Simulation summary

Crystal & Symmetry & Functional & Result & experiment \\
\hline
CdAlSbTe & No. 9 & r2SCAN+rVV10 & mass density 5.09 g/cm^3; ΔE vs. competing phases 39 meV per atom; cohesion energy 2.93 eV atom⁻¹ & - \\
CaAlSi & No. 194 & r²SCAN & mass density 2.38 g/cm^3; cohesion energy 3.89 eV atom⁻¹; Fermi-level density of states 0.352 per eV per atom & - \\
CaN8 & P4/mmm & r²SCAN & mass density 1.24 g/cm^3; ΔE vs. competing phases 88 meV per atom; cohesion energy 4.63 eV atom⁻¹; Fermi-level density of states 0.49 per eV per atom & - \\
Hf3SiN & Cmcm & r²SCAN & mass density 12.13 g/cm^3; ΔE vs. competing phases -6 meV per atom; cohesion energy 6.96 eV atom⁻¹; Fermi-level density of states 0.40 per eV per atom & - \\
NaTiO(PO4) & Cc & r2SCAN+rVV10 & mass density 3.40 g/cm^3; ΔE vs. competing phases -26 meV per atom; cohesion energy 5.83 eV atom⁻¹ & - \\
BiSbO₃ & No. 14 & r2SCAN+rVV10 & mass density 7.45 g/cm^3; ΔE vs. competing phases 30 meV per atom; cohesion energy 4.18 eV atom⁻¹ & - \\
YB3O6 & C2 & r²SCAN & mass density 3.05 g/cm^3; ΔE vs. competing phases 37 meV per atom; cohesion energy 6.90 eV atom⁻¹ & - \\
KSrCu₂P₂ & No. 164 & r2SCAN+rVV10 & mass density 4.09 g/cm^3; ΔE vs. competing phases 12 meV per atom; cohesion energy 3.71 eV atom⁻¹; Fermi-level density of states 0.20 per eV per atom & - \\
NbRhP & Pnma & r2SCANh & mass density 8.94 g/cm^3 & - \\
LaRhP & No. 109 & r²SCAN & mass density 7.35 g/cm^3; ΔE vs. competing phases -21 meV per atom; Fermi-level density of states 0.53 per eV per atom & - \\
Be₂BrF₃ & No. 5 & r²SCAN & mass density 2.68 g/cm^3; ΔE vs. competing phases 23 meV per atom; cohesion energy 4.82 eV atom⁻¹ & - \\
Tl₂PtBr₄ & No. 123 & rev-vdW-DF2 & mass density 6.46 g/cm^3; ΔE vs. competing phases 53 meV per atom & - \\
Zr₅Bi₃P & No. 193 & r²SCAN & mass density 9.24 g/cm^3; ΔE vs. competing phases 27 meV per atom; cohesion energy 5.02 eV atom⁻¹; Fermi-level density of states 0.75 per eV per atom & - \\
LaNiNH & No. 131 & r²SCAN & mass density 7.00 g/cm^3; cohesion energy 4.71 eV atom⁻¹; Fermi-level density of states 0.261 per eV per atom & - \\
Y₂MgSi₂ & No. 127 & r²SCAN & mass density 3.94 g/cm^3; ΔE vs. competing phases -66 meV per atom; cohesion energy 4.64 eV atom⁻¹; Fermi-level density of states 0.29 per eV per atom & - \\
MgRhTe & F-43m & r²SCAN & mass density 7.05 g/cm^3; ΔE vs. competing phases 101 meV per atom; cohesion energy 3.74 eV atom⁻¹; Fermi-level density of states 0.49 per eV per atom & - \\
RbBi₂F₇ & No. 35 & GGA-PBE & mass density 5.42 g/cm^3; ΔE vs. competing phases -1 meV per atom; cohesion energy 3.92 eV atom⁻¹ & - \\
stannite Cu2CdSiTe4 & I-42m & r²SCAN & mass density 5.77 g/cm^3; ΔE vs. competing phases 7 meV per atom; cohesion energy 3.06 eV atom⁻¹ & density = 5.8811 g/cm³ (tetragonal, calculated from X-ray cell) \\
KPt₂Ge₂ & No. 139 & GGA-PBE & mass density 8.20 g/cm^3; ΔE vs. competing phases 15 meV per atom; cohesion energy 4.32 eV atom⁻¹; Fermi-level density of states 0.57 per eV per atom & - \\
LaGaGe7 & Amm2 & r²SCAN & mass density 5.67 g/cm^3; ΔE vs. competing phases 115 meV per atom; cohesion energy 3.94 eV atom⁻¹; Fermi-level density of states 0.27 per eV per atom & - \\
α-quartz BeF₂ & - & r²SCAN & mass density 2.40 g/cm^3; ΔE vs. competing phases -2039 meV per atom; cohesion energy 5.36 eV atom⁻¹ & BeF2 (amorphous): density = 1.986 g/cm³ (298 K); BeF2 (phase not stated): cohesive energy = 5.13 eV per atom (heats of formation) \\
BaNb₂O₆ & No. 162 & r²SCAN & mass density 4.95 g/cm^3; ΔE vs. competing phases 16 meV per atom; cohesion energy 6.65 eV atom⁻¹ & BaNb2O6 (orthorhombic): density = 5.44 g/cm³ (298 K) \\
FeSi-type PdAl & - & r²SCAN & mass density 7.70 g/cm^3; ΔE vs. competing phases -92 meV per atom; cohesion energy 4.77 eV atom⁻¹; Fermi-level density of states 0.25 per eV per atom & PdAl (rhombohedral, R-3): density = 7.75 g/cm³ (298 K, X-ray density, X-ray diffraction) \\
rock-salt CaS & Fm-3m & r²SCAN & mass density 2.60 g/cm^3; ΔE vs. competing phases -399 meV per atom; cohesion energy 4.98 eV atom⁻¹ & density = 2.58 g/cm³ (oldhamite, cubic), cohesive energy = 222 kcal/mol, or 4.81 eV per atom (six-coordinate structure) \\